HSE06 on r2SCAN geometries predicts that a recoiling F atom in AlF3 (α-AlF3 structure, bonded to 2 Al, 176-atom cell at 0 K, kicked along [-0.81 -0.19 1 0.1], 79° from pointing at a bonded neighbour, on a line that passes 0.8 Å from the F atom 3.3 Å ahead, one trajectory after a recoil of 35.7 eV) (remark: not checked against measurements; may depend on the cell's size, as an interstitial ended nearer an image of its vacancy) has a stored defect energy after relaxation of 5.49 eV.
r2SCAN+rVV10 predicts that a perovskite CaTiO3 supercell of 8 formula units with 2 Ca replaced by Bi and another 1 Ca removed (cell relaxed to zero stress, most favorable configuration found, in space group Pm, pseudocubic coordinate system with a ≤ b ≤ c) (remark: not checked against measurements; the perovskite cell's tilts and polarity may come from its cation order; includes local shifts around the defects) has a mean Ti polar displacement along the a axis of 0.000 Å, an average Ti polar off-centering along b of 0.021 Å and a mean Ti polar displacement along the c axis of 0.091 Å.
rev-vdW-DF2 gives Al(C2H5)2I adsorbed on the Al/Cu-terminated (001) surface of η2-CuAl, indexed with b < c < a an intra-adsorbate Al–I bond length of 2.80 Å.
PBEsol ΔSCF on r2SCAN geometries predicts that a Ti atom (bonded to 1 N at 2.01 Å, 1 O at 2.01 Å, 1 C at 2.08 Å and 2 Al at 2.89 to 3.11 Å; bonded to the added N; in the electrode's outer plane) at interstitial N (0.3 Å outside the electrode's outer plane) in a stack of non-crystalline HfO2 confined between the (001) faces of two Ti3AlC electrodes (remark: atoms' shifts narrowly missed their lab check; one small model of the interface; the stack's own moments are left out) has a Ti 2p3/2 CEBE (zero at E_F, scale calibrated to one measured line) of 455.17 eV, a shift in the titanium 2p binding energy from its average in the interior of the electrode in the structure without the defect of 0.56 eV, a Ti 2p core-level shift in the initial-state approximation, relative to the average for atoms inside the electrode in the absence of the defect of 0.61 eV and a Ti 2p BE shift due to core-hole screening, relative to the mean line inside the electrode with the defect absent of -0.05 eV.
binary-encounter-Bethe (BEB) theory on Hartree-Fock orbitals with an ωB97M-V threshold gives gaseous ZrCl4(NMe3) (name: tetrachloro(trimethylamine)zirconium) (remark: not checked against measurements) a k_ion (Maxwellian electrons, k_BT = 2 eV) of 3.2e-16 m³/s.
LAK on r2SCAN geometries gives an O atom (bonded to 3 In and 1 Ga; 3.18 Å from the defect) at an O vacancy holding two H (charge 0; as two H on metals; the missing O was bonded to 2 In and 2 Ga; nearest metals Ga at 2.2 Å, Ga at 2.2 Å, In at 2.3 Å, In at 2.8 Å and In at 3.4 Å) in amorphous In-Ga oxide (In:Ga = 1:1) (remark: such values missed their lab check; a learned potential made the glass) an oxygen-17 quadrupolar coupling C_Q of 3.12 MHz.
GGA-PBEsol gives Zn at the Mo(110)/β-Si3N4(0001) coincidence interface (area per solute 1.05 nm², supercell with 15:2 surface cells, rotation angle 19.5°, in-plane strains in Si3N4 of 3.6% and 1.5%) (remark: the same calculation in r2SCAN missed its lab check; an idealized interface, with no sites tried inside the Si3N4; the fracture surfaces are metastable; the parted face has a broken bond, near which the guest sits; includes a transfer of charge that parted faces wouldn't have) a ΔW_sep per solute atom (Rice-Wang), solute on the Si3N4 fracture surface, negative for embrittlement of -1.65 eV.
ωB97M-V/C-PCM//B3LYP-D4 predicts that the aqueous cleavage of the Sc-O bond of Sc(OH)F(H2O)-OSc(OH)2(H2O) (a cluster model of Sc2O3) by HF (3 further explicit waters, etchant at 1 mol/L, a path on which the metal first binds the new group) (remark: this method missed its lab check; the change with temperature is unreliable; the metal has fewer neighbors than in many solids, so may react far more easily than its film; the metal may hold too few waters; ωB97M-V's barriers on metals are below measured ones; forms with a further bridge, which can be much lower, were left out) has a log10 of the Eyring rate constant per bond (s⁻¹) at 80 °C and 1 M etchant of 4.7.
r2SCAN with semicore states gives a Zn atom (bonded to 4 O at 1.90 to 2.11 Å) in amorphous oxide of In and Zn in the atomic ratio 5:1 (melt-quench model no. 6, without defects) (remark: such values missed their lab check; a learned potential made the glass) an electric quadrupole interaction constant C_Q(⁶⁷Zn) of 23.5 MHz.
RPBE+D4 predicts that diffusion of the interstitial C along the coincidence interface of Al3Sc(111) with two sheets of graphene (3 surface cells on 16 of graphene, rotated 30°, with graphene strained by 1.8% and 1.8%) (remark: the same calculation in r2SCAN missed its lab check; an idealized interface) has an activation energy for migration along [10-1] of 1.42 eV, an activation energy for migration along [-12-1] of 1.42 eV, a minimum migration barrier over directions, relative to the bulk value of -0.45 eV and a migration barrier in the easiest direction minus the bulk's, plus the segregation energy of -1.04 eV.
ωB97X-D3(BJ) gives gaseous YH(NMe2)2⁺ (doublet, cation of: bis(dimethylamido)hydridoyttrium) a lowest Hirshfeld spin population of any NMe2 ligand of 0.02 and a highest dimethylamido-group spin population (Hirshfeld) of 0.95.
ωB97M-V//r2SCAN+rVV10 predicts that the reaction Sc(NMe3)* + 3 F* → Sc vacancy + ScF3(NMe3)(g) at a top Sc atom (originally bonded to 5 F) on ScF3(100) at its fivefold site (1.62 nm² cell) (remark: not checked against measurements; includes a rearrangement of the surface; the vacancy's form may be peculiar to r2SCAN+rVV10) has a desorption energy of the volatile etch product of 5.58 eV.
r2SCAN-D4/SMD//B3LYP-D4 predicts that the oxidation of the Ge-Si bond in the SiGe cluster model Ge(GeH3)(SiH3)(OH)-SiH3 by aqueous peracetic acid (multistep oxidation in 1 M etchant with 3 extra explicit solvent waters) (remark: this method missed its lab check) has a G_rel (intermediate, scissile bond intact, 25 °C, zero at separated reactants) of 46.0 kJ/mol and a Gibbs energy of the second transition state relative to the separated reactants (Ge-O forms, Ge-Si breaks and O-O breaks, 25 °C) of 34.3 kJ/mol.
RPBE on r2SCAN+rVV10 geometries gives a shorted metal-ferroelectric-metal structure of Pca2_1 Hf0.5Zr0.5O2(001) with Ti-terminated TiN(111) as top and bottom electrodes (8 cation layers thick, ordered alloy, rock-salt TiN strained to match the film, abrupt interfaces, single domain, polarization referenced to cubic fluorite, 1/2 extra H per outermost cation at the top interface, polarization pointing away from that interface) (remark: not checked against measurements; the film became distorted at an interface) an E_z in the film (+z along the out-of-plane polarization) of -3.1 MV/cm.
r²SCAN gives the V_O–N_O pair in monoclinic HfO2 (4-fold Hf-coordinated O site (mean distance 2.20 Å) and 4-fold Hf-coordinated O site (mean distance 2.20 Å), total magnetic moment 1 μB for q = 0 and 0 μB for q = -1, metastable configuration for q = 0) a mass-weighted atomic displacement between the relaxed 0 and -1 charge states of 2.74 amu^½ Å and a largest atom displacement on changing charge state, 0/-1 of 0.09 Å.
ωB97M-V//ωB97X-D3(BJ) predicts that the gas-phase abstraction Ir(EtCp)(CO)2 + CH3 → Ir(cyclo[C(CH2CH2)CHCHCHCH])(CO)2 + CH4 has a quantum tunnelling correction factor at 100 °C from the Eckart model for the highest transition state of 15, a quantum tunnelling correction factor at 200 °C from the Eckart model for the highest transition state of 4.7, a quantum tunnelling correction factor at 300 °C from the Eckart model for the highest transition state of 2.7 and a quantum tunnelling correction factor at 400 °C from the Eckart model for the highest transition state of 2.1.